Task: estimate the DFT-r2SCAN result for Ca2TiO4 (P4122).
Answer: E_f -3.33 eV per atom

Q: What does DFT-r2SCAN give for a (103) slab of orthorhombic Ge2SiS6 (Ibam) (remark: perhaps lowered by a distortion)?
A: The surface energy is 0.31 J m-2.

Q: What does r2SCAN+U give for rhombohedral NbInNi2O6 (R3)?
A: The ρ_calc is 6.31 g cm⁻³ and the decomposition energy ΔEd (compound minus competing phases) is 43 meV atom⁻¹.

Task: estimate the Boltzmann equation in the hybrid HSE06+D3 result for rhombohedral Ge5Te6 (R-3m) (remark: without scattering by electrons; metallic, and in good metals electrons carry most of the heat; the lattice part leaves out scattering by electrons, so may be too high).
Answer: charge-carrier thermal conductivity LσT at room temperature calculated with r²SCAN 6.90 W/(m K) and orientationally averaged κph at room temperature from the BTE with HSE06 force constants 2.95 W/(m K)